Calculated properties

formula & case & theory & remark & stable charge with the Fermi level at the VBM of GaN [e] & stable charge with the Fermi level at the CBM of GaN [e] \\
\hline
Sb_Si substituent at a Si dangling-bond site with three N back-bonds near the Si3N4/polar-GaN interfaces & interface 2, GaN (000-1) (N face)/amorphous Si3N4, d = 5.1 Å into the Si3N4 & HSE06 & one site in one model; shallow levels aren't counted; the carrier is trapped on other atoms nearby & 2 & -1 \\
an N vacancy near the interface of Al2O3 on GaN(0001) & 0.9 Å into the GaN from interface 2, the N face, (000-1), of GaN against Al2O3 & TASK & one site in one model; shallow levels aren't counted; a lower state of another sort isn't counted & 3 & 0.00 \\
an N vacancy near the interface of SiO2 on GaN(1-100) & 0.5 Å into the GaN from interface 1, at a site bonded to 3 Ga + 1 Si & TASK & one site in one model; shallow levels aren't counted; the defect moves or rebonds away from this site; includes a wider rearrangement of the stack & 3 & -1 \\